amorphous SiO2 with 4.1 OH per nm², reaction O-H* + Ir(MeCp)(chd) → O-Ir(chd)* + MeCpH (Ir(MeCp)(chd) = (1,3-cyclohexadiene)(methylcyclopentadienyl)iridium) at a full inhibitor layer of (dimethylamino)trimethylsilane (bound by SiMe3(NMe2) + H* → SiC3H9* + C2H7N; 2.8 per nm²), 1.45 nm² cell by ωB97M-V//r2SCAN+rVV10 (remark: not checked against measurements; from a constrained structure, not a true saddle; one patch of a glass that a learned potential made; the slab has a lower form) -> transition-state energy (relative to the separated reactants) 3.29 eV, activation barrier (from the adsorbed state) 4.05 eV, shift of the transition-state energy by the inhibitor (inhibited less uninhibited surface, each at its best site) 2.29 eV
Cu (111), bare, reaction Hf(OiPr)4 → Hf(OiPr)3* + OiPr* (Hf(OiPr)4 = tetraisopropoxohafnium) at a full inhibitor layer of acetic acid (bound by AcOH → C2H3O2* + ½ H2; 6.7 per nm²), 1.48 nm² cell by r2SCAN+rVV10 (remark: not checked against measurements; a higher saddle may lie on the way; a surface atom is drawn up, over an unknown barrier; from a constrained structure, not a true saddle; the inhibitors move aside, over an unknown barrier) -> transition-state energy (relative to the separated reactants) 1.84 eV, activation barrier (from the adsorbed state) 2.67 eV, shift of the transition-state energy by the inhibitor (inhibited less uninhibited surface, each at its best site) 3.29 eV
Ru (10-10), bare, reaction MoO2Cl2 → MoOCl2* + O* at a full inhibitor layer of aniline (bound by aniline → C6H6N* + ½ H2; 3.3 per nm²), 0.92 nm² cell by r2SCAN+rVV10 (remark: not checked against measurements; an unconfirmed saddle; r2SCAN+rVV10's magnetism here may be an artefact; the inhibitors move aside, over an unknown barrier) -> transition-state energy (relative to the separated reactants) -1.43 eV, shift of the transition-state energy by the inhibitor (inhibited less uninhibited surface, each at its best site) 2.70 eV
W (110), bare, reaction MoCl5 → MoCl5* (between the inhibitors) at a full inhibitor layer of 1-octanethiol (bound by OctSH → C8H17S* + ½ H2; 6.1 per nm²), less one molecule per cell,, 1.48 nm² cell by rev-vdW-DF2//r2SCAN+rVV10 (remark: not checked against measurements; the inhibitors move aside, over an unknown barrier; the top may be a constrained point on the way into the layer) -> transition-state energy (relative to the separated reactants) -0.19 eV
a-HfO<sub>2</sub> (6.7 OH/nm²), reaction O-[C3H9Si]* + LaCp3 → O-La(C5H5)2* + [C3H9Si]C5H5 (LaCp3 = tris(cyclopentadienyl)lanthanum) at a full inhibitor layer of (dimethylamino)trimethylsilane (bound by SiMe3(NMe2) + H* → SiC3H9* + C2H7N; 2.5 per nm²), less one molecule per cell,, 1.19 nm² cell by optB88-vdW//r2SCAN+rVV10 (remark: not checked against measurements; a spectator ligand has slipped on or left its metal; one patch of a glass that a learned potential made) -> transition-state energy (relative to the separated reactants) 0.92 eV, activation barrier (from the adsorbed state) 2.44 eV
clean TiN(100), reaction [C6H5N]H* + Mn(iPr-amd)2 → [C6H5N]Mn(iPr-amd)* + HiPr-amd (Mn(iPr-amd)2 = bis(N,N'-diisopropylacetamidinato)manganese) at a full inhibitor layer of aniline (bound by aniline → C6H6N* + ½ H2; 4.5 per nm²), 1.78 nm² cell by optB88-vdW//r2SCAN+rVV10 (remark: not checked against measurements; a structure isn't fully relaxed; from a constrained structure, not a true saddle) -> transition-state energy (relative to the separated reactants) 4.31 eV, activation barrier (from the adsorbed state) 5.30 eV
Si<sub>0.5</sub>Ge<sub>0.5</sub>(100):OH,H with OH on Si and H on Ge in each dimer, alternating sides along the row, reaction Ge-H* + MoOCl4 → Ge-(MoOCl4·H)*, 1.22 nm² cell by optB88-vdW//r2SCAN+rVV10 (remark: r2SCAN+rVV10 missed its lab check on barriers; one random arrangement of the alloy) -> transition-state energy (relative to the separated reactants) -0.61 eV